Compound	Space group	Functional	Polycrystalline longitudinal sound velocity [km s⁻¹]	Polycrystalline transverse sound velocity [km s⁻¹]	θ_D from the elastic constants C_ij [K]
Cu2ZnSnTe2Se2	C2	r2SCAN+rVV10, from the elastic constants	3.97	2.06	231